Computed values

Within HSE06, a neutral Ge vacancy (next to 6 S) in ordered GeS<sub>1.75</sub>Se<sub>0.25</sub> [R3m] (24 atoms/cell) (remark: doubtful) is found to have a net spin magnetisation per cell of 3.995 μB and a max. atomic spin moment m<sub>s</sub> of 0.393 μB.
Mo substituting for In in corundum-type In2O3 [R-3c] (1 in 16) was studied in PBEsol (remark: doubtful: the moment doesn't fit the electron count, so bands are partly filled on this k-mesh), where its net spin magnetisation per cell equals 2.482 μB and its max. atomic spin moment m<sub>s</sub> equals 1.205 μB.
Within PBEsol+D3, an As atom occupying a Se lattice site (site 2 of 2) in Al4 S1 Se2 Te1 [P3m1] (substituted fraction x = 1/8) (remark: doubtful) is found to have a net spin magnetisation per cell of 0.066 μB and a max. atomic spin moment m<sub>s</sub> of 0.027 μB.
As substituting for C in a sheet of C (1 in 32) was studied in PBEsol (remark: doubtful), where its net spin magnetisation per cell equals 1 μB.
Within PBEsol, a neutral Zr vacancy in rutile-type ZrO<sub>2</sub> (24 atoms/cell) is found to have a net spin magnetisation per cell of 4 μB and a max. atomic spin moment m<sub>s</sub> of 0.948 μB.
Within LDA, a neutral K vacancy in Cl4 K2 Pd1 [P4/mmm] (biaxially strained by +0.75% in the (001) plane, cell of 28 atoms) is found to have a net spin magnetisation per cell of 0.982 μB and a max. atomic spin moment m<sub>s</sub> of 0.128 μB.
A Br atom occupying a S lattice site (site 2 of 4) in ordered W<sub>0.75</sub>Mo<sub>0.25</sub>S<sub>2</sub> [Pmm2] (substituted fraction x = 1/16) was studied in PBE+D3(BJ) (remark: doubtful), where its net spin magnetisation per cell equals 0.281 μB and its max. atomic spin moment m<sub>s</sub> equals 0.053 μB.
A Ta atom occupying a Hf lattice site in ordered Zr<sub>0.5</sub>Hf<sub>0.5</sub>O<sub>2</sub> [P-4m2] (substituted fraction x = 1/4) was studied in r2SCAN, where its net spin magnetisation per cell equals 0.984 μB and its max. atomic spin moment m<sub>s</sub> equals 0.672 μB.
Fe substituting for Mo in 2H-MoS2 [P63/mmc] (under +1% of biaxial strain in the (0001) plane, 1 in 8) was studied in LDA, where its net spin magnetisation per cell equals 2 μB and its max. atomic spin moment m<sub>s</sub> equals 1.656 μB.
A Mg atom occupying an Al lattice site (site 2 of 2) in ordered Ga<sub>0.5</sub>Al<sub>0.5</sub>N [P3m1] (substituted fraction x = 1/8) was studied in PBE (remark: doubtful: the moment doesn't fit the electron count, so bands are partly filled on this k-mesh), where its net spin magnetisation per cell equals 0.683 μB and its max. atomic spin moment m<sub>s</sub> equals 0.117 μB.
Within WC, a Ti atom occupying a B lattice site in wurtzite BN (substituted fraction x = 1/24) (remark: doubtful) is found to have a net spin magnetisation per cell of 1 μB.
Within HSE06, a neutral Al vacancy (site 2 of 2) in InAl3P4 [I-42m] (32-atom cell) (remark: doubtful) is found to have a net spin magnetisation per cell of 0.971 μB.
Within PBE+D3(BJ), Se substituting for Cl in orthorhombic CaCl2 [Pnnm] (1 in 16) is found to have a net spin magnetisation per cell of 1 μB and a max. atomic spin moment m<sub>s</sub> of 0.885 μB.
Within PBEsol, a neutral S vacancy (4-fold site) in Cr1 Cu1 S2 [R3m] (28 atoms/cell) is found to have a net spin magnetisation per cell of 21 μB and a max. atomic spin moment m<sub>s</sub> of 2.890 μB.
A neutral In vacancy (site 2 of 2) in Al2 Ga1 In2 P5 [Cm] (30 atoms/cell) was studied in r2SCAN, where its net spin magnetisation per cell equals 0.987 μB and its max. atomic spin moment m<sub>s</sub> equals 0.138 μB.
Within PBE, a Fe atom occupying a Pb lattice site in Ge4 Pb1 Si3 [Amm2] (substituted fraction x = 1/4) (remark: doubtful: the moment doesn't fit the electron count, so bands are partly filled on this k-mesh) is found to have a net spin magnetisation per cell of 2.963 μB and a max. atomic spin moment m<sub>s</sub> of 2.406 μB.